| Formula | Space group | Functional | Remark | Result |
|---|---|---|---|---|
| NbYZr₂ | P4/mmm | r2SCAN | metallic, and in good metals electrons carry most of the heat | bulk over shear modulus 2.77; longitudinal sound speed 4.24 km/s; transverse sound speed 2.10 km/s; mean sound speed 2.35 km/s; Debye temperature 242 K; minimum lattice thermal conductivity 0.56 W/(m K) |
| NpO₈PbSc₂ | Cmmm | r2SCAN | - | nearest neighbours (Np–O) 2.02 Å; nearest neighbours (Pb–O) 2.07 Å; nearest neighbours (Sc–O) 2.09 Å |
| InPt₆Zr | P4/mmm | r2SCAN | - | resistivity times mean free path along worst axis 17.8 ×10⁻¹⁶ Ω m² |
| Ag₃F₈Pt | C222 | HSE06 | - | theoretical least direct gap 0.21 eV |
| Ra2Cu(OH)6 | P21/c | r2SCAN+U | - | energy of formation -1.64 eV/atom |
| CsTlCoI4 | P21/m | r2SCAN+U+rVV10 | - | nearest neighbours (Co–I) 2.60 Å; nearest neighbours (Tl–I) 3.51 Å; nearest neighbours (Cs–I) 3.71 Å |
| K₂O₆S₂Se | P2₁/c | HSE06 | - | theoretical least direct gap 4.41 eV; theoretical band gap with spin-orbit coupling 4.41 eV |
| C₉H₁₁NOS | P1̄ | r2SCAN+rVV10 | - | mean Bader basin volume (C) 9.7 Å³; mean Bader basin volume (H) 6.2 Å³; mean Bader basin volume (O) 12.7 Å³; mean Bader basin volume (N) 13.0 Å³; mean Bader basin volume (S) 31.6 Å³ |
| Ba2Fe3HP6O22 | P-1 | HSE06 | - | sizes of the largest moments within atomic spheres (Fe) 4.09 μB |
| iridium | P4₂/mnm | r2SCAN | - | unscreened plasma energy of free electrons 6.62 eV; least unscreened plasma energy over polarisations 6.15 eV; lowest plasmon 8.23 eV; plasmonic quality −ε1/ε2 at 633 nm 0.47; sunlight absorbed by an opaque piece 25 %; daylight through a 10 nm film 9 % |
| AuPd₃Sn | Cmcm | r2SCAN | - | interband ε2 (0.5 eV) 77; interband ε2 (0.75 eV) 40; interband ε2 (1 eV) 31; interband ε2 (1.25 eV) 25; interband ε2 (1.5 eV) 20; interband ε2 (2 eV) 14 |
| BeCoNpP₂ | I4̄m2 | r2SCAN | - | energy of formation -0.79 eV/atom |